DFT results

SiZr2 (I4/mcm) was studied in the RPA on a reaction (on r²SCAN's orbitals), where its RPA energy released on H2 uptake equals 1.52 eV per molecule.